Computed values

At the r²SCAN level, interstitial K in ZrSiO4 [I41/amd] (remark: a lower state may be missing) shows a number of singly occupied orbitals in the +1 charge state of 0.0, a number of singly occupied orbitals in the 0 charge state of 1 and a local magnetic moment on the K atom in charge state 0, within its PAW sphere of 0.12 μB.